Within HSE06, Ta₄Mo₂C₅ in C2, No. 5 (remark: doubtful: it includes the strain energy of another functional's geometry) is found to have an energy of mixing from Mo6C5 and Ta6C5 in the C2/m structure of -16.68 meV/atom.